Calculated properties

1. reaction H$_{2}$O$_{2}$ + GeCl(OH)$_{3}$ → HCl + Ge(OH)$_{3}$(OOH) in aqueous solution, undissociated species, c = 1 mol/L, pure H2O as implicit solvent only: DLPNO-CCSD(T)/CBS//B3LYP-D4 plus ωB97M-V/SMD solvation (remark: checked against only a few measurements) change in Gibbs energy on reaction at 25 °C 44.6 kJ mol⁻¹
2. clean (110) surface of tungsten, surface W atom (bonded to H and 10 W, and to C and Si of the adsorbate; 0.1 Å above the adsorbate-free surface's top heavy atom) beside reacted SiMe3(NHSiMe3) (split into C5H16NSi2 (on W) and CH3 (on W)), θ = 0.88 nm⁻²: RPBE ΔSCF on r2SCAN+rVV10 geometries (remark: its lab check passed, but had no case like this; other products may be lower) W 4f7/2 core-electron binding energy (CEBE) from E$_{F}$ on a scale anchored to one measured line 31.22 eV, XPS chemical shift of W 4f7/2 from the substrate component -0.17 eV
3. a-SiO$_{2}$ (4.1 OH/nm²), MoOCl4 adsorbed, A = 1.45 nm² per cell: r2SCAN+rVV10 (remark: not checked against measurements; one patch of a glass that a learned potential made; the slab has a lower form) adsorption energy for molecular (undissociated) adsorption, negative if favorable -0.96 eV
4. amorphous InGaZnO4 of low density (5.53 g/cm³), Zn atom (neighbours O at 1.88, 1.92 and 1.93 Å; nearest metal In at 3.09 Å; 2.01 Å from the defect) at an O vacancy (charge +1; the missing O was bonded to 1 In, 1 Ga and 2 Zn; nearest metals Ga at 1.8 Å, Zn at 2.0 Å, In at 2.3 Å, Zn at 2.6 Å and Ga at 3.5 Å): LAK on r2SCAN geometries (remark: not checked against measurements; a learned potential made the glass; the isotropic part lacks core polarization; this form is never the stable one in HSE06) isotropic ⁶⁷Zn hyperfine coupling constant 130 MHz, smallest-magnitude principal value of the ⁶⁷Zn hyperfine tensor 122 MHz, principal ⁶⁷Zn hyperfine coupling constant of intermediate magnitude 123 MHz, largest-magnitude ⁶⁷Zn A-tensor principal component 145 MHz
5. Pd substituting for one Ni atom at a depth of 0.3 Å in Ni/Si-terminated NiSi(111), crystal axes b, a, c in order of increasing length: rev-vdW-DF2 Pd height above the topmost atoms of the clean surface -0.13 angstrom, Δr(Pd) relative to the lattice site 0.15 angstrom, shortest d(Pd–Si) 2.37 angstrom, shortest d(Pd–Ni) 2.69 angstrom, q$_{Bader}$(Pd) -0.76 e, maximum atomic displacement d$_{max}$ in the host 0.19 angstrom
6. an extra Cu atom in amorphous La2Hf2O7, charge 0, mean over cells' lowest sites: r²SCAN (remark: this method missed its lab check; a learned potential made the glass; charge or spin leaves the guest in some cells) shortest interatomic distance from Cu 1.96 angstrom
7. bare wurtzite ZnO(10-10), ordered monolayer of the thiol C18H38S (R-SH → RS* + H*, R = octadecyl, H* on a surface anion): BEEF-vdW on rev-vdW-DF2 geometries (remark: not checked against measurements; a small difference, which magnifies errors) differential reaction energy per molecule from 2.98 to 3.98 molecules/nm² (negative = favorable) -2.9 eV, differential reaction energy per molecule from 3.98 to 4.47 molecules/nm² (negative = favorable) -0.8 eV
8. interstitial Pb in amorphous Al$_{2}$O$_{3}$, charge state +2, averaged over cells: PBEsol on r2SCAN geometries (remark: not checked against measurements; a learned potential made the glass; a lower path may be missing) barrier to diffuse 10 Å from its lowest-energy site 4.08 eV
9. NH$_{3}$ adsorbate on a clean amorphous Al$_{2}$O$_{3}$ substrate, adsorbed without dissociation, 0.90/nm²: r2SCAN+rVV10 (remark: not checked against measurements; one small patch, and a learned potential made the glass) electronic adsorption energy ΔE$_{ads}$, exothermic negative -1.61 eV
10. a-InGaZnO (In:Ga:Zn = 3:1:2), O atom (neighbours Zn at 1.94 Å (which has 4 O), In at 2.08 Å (5 O), In at 2.13 Å (5 O); 2.63 Å from the defect) at an O vacancy holding two H (charge 0; as two H on metals; the missing O was bonded to 4 In; nearest metals In at 1.9 Å, In at 2.2 Å, In at 2.4 Å, In at 2.4 Å and Ga at 3.4 Å): HSE06 on r2SCAN geometries (remark: such values missed their lab check; a learned potential made the glass) ¹⁷O C_Q 5.63 MHz, EFG tensor asymmetry 0.36
11. elementary step CH$_{3}$NH* + * → CH$_{3}$N* + H* on Mo$_{3}$Si(110) with Si termination: r2SCAN+rVV10//rev-vdW-DF2 (remark: the same calculation in rev-vdW-DF2 missed its lab check) barrier height from the adsorbed reactant to the transition state 1.46 eV
12. [TaO(C$_{3}$H$_{7}$NO$_{2}$)(OH)$_{3}$(H$_{2}$O)](aq), distorted octahedral, singlet, ligand bound by 1 carboxyl O, protonated at amine N; ligand, in any protonation state: L-alaninate: ωB97M-V/SMD//B3LYP-D4 with no outer waters IAO charge on Ta 1.87 e, intrinsic atomic orbital charge on the L-alaninate ligand 0.36 e, oxo oxygen partial charge from intrinsic atomic orbital analysis -0.82 e, average IAO charge per hydroxide ligand -0.48 e, OH2 ligand group charge from intrinsic atomic orbital analysis 0.05 e, maximum hydrogen IAO charge 0.420 e